| Crystal | Space group | System | Functional | Remark | Result |
|---|---|---|---|---|---|
| GeLaRhY | Amm2 | - | GGA-PBEsol | - | lowest zone-centre optic mode frequency (negative when imaginary) 34.23 1/cm; electron-phonon coupling parameter 1.021; electron mean free path λ (300 K) 1.879 nm |
| ReSeTe$_3$Ti | P3m1 | - | SOGGA | - | electronic density of states near the Fermi level (within about 0.2 eV) 0.635 states/eV per atom |
| BeCd$_4$Se$_3$Te$_2$ | Imm2 | pressurized to 3 GPa | HSE | - | unit-cell edge length a 4.184 Å; b-axis lattice constant 4.225 Å; c-axis lattice parameter 30.75 Å; mass density 5.809 g cm⁻³; ⟨d$_{NN}$⟩ 2.568 Å; shortest Te–neighbor distance in the first coordination shell 2.453 Å |
| Mg$_2$PbSeTe$_3$Zn | Amm2 | using the HgMg$_2$ZnSeTe$_3$ cell parameters | HSE | - | calculated E$_{gap}$ 0.00 eV |
| Zr4Zn3AgIn4 | Imm2 | - | r²SCAN | - | mass density 7.903 g cm⁻³; ⟨d$_{NN}$⟩ 2.781 Å; unit-cell edge length a 4.591 Å; b-axis lattice constant 12.95 Å; c-axis lattice parameter 7.976 Å; average distance d$_{avg}$ from Ag to the 11 nearest atoms 3.025 Å |
| S$_4$SeSr$_5$ | C2/m | - | GGA-PBEsol | - | bulk modulus K 51 GPa |
| Al$_2$GaN$_5$Sc$_2$ | C2 | - | HISS | - | arithmetic mean of the Voigt and Reuss shear moduli 78.87 GPa; polycrystalline Young's modulus (Hill) 207.8 GPa; highest zone-center phonon frequency of the computed cell 709.4 1/cm; ΔE$_{mix}$ vs. I$\bar{4}$ GaAl$_4$N$_5$ and I$\bar{4}$ GaSc$_4$N$_5$ 48.30 meV per atom; ν$_{VRH}$ 0.318; longitudinal wave velocity of the polycrystalline aggregate 8.656 km s⁻¹ |
| Cu$_2$LiS$_4$V | P$\bar{4}$2m | - | GGA-PBEsol | doubtful | hole effective mass (harmonic mean over directions) 0.814 m_0 |